α-cristobalite SiO₂(101) surface with 4.9 single silanol groups per nm², band of the O-H stretch of weakly hydrogen-bonded OH bonded to Si (the 3rd highest in wavenumber of 3 such; one mode per cell) at the reacting site after the step Hf-O-H* + HfCl4 → Hf-O-HfCl3* + HCl (earlier: HfCl4 binds at O-H and loses Cl as HCl, then H2O replaces the grafted group's Cl with OH, releasing HCl (three times)), simulation cell of 1.6 nm² | r²SCAN+rVV10 (remark: not checked against measurements; the product may have lower forms) | absolute IR intensity A per cell (E-field perpendicular to the surface) 160 km/mol